Computed values

Compound & Space group & Case & Method & Result \\
\hline
Ge$_{3}$I$_{4}$Br$_{2}$ & P$\bar{3}$m1, trigonal & Te substituting for I (Te$_\text{I}$) & r2SCAN+rVV10, against HSE06's band edges & energy separation between the deepest defect level and the nearest band edge 0.52 eV; dopant acceptor level above the VBM 0.52 eV \\
chalcopyrite InGaAs$_{2}$ & - & - & r2SCAN+rVV10 & ΔH$_{f}$ -0.39 eV atom⁻¹ \\